r2SCAN+U predicts that a neutral Ba vacancy in Ba8V7O22 (C2/m) (site 4i at 0.18 0 0.54, Ba-rich) has a change of net moment of -2 μB.
r2SCAN+rVV10 predicts that the (001) surface of CdBe4Te5 (I-4m2) (ending in half a plane of Cd over Te) has an outer atoms move out from slab middle (Cd) of -1.03 Å.